First-principles data

Na2CrCl4 [P21/c] / DFT-r2SCAN / density: 2.53 g/cm³ / energy above competing phases: 5 meV/atom / cohesive energy: 3.34 eV/atom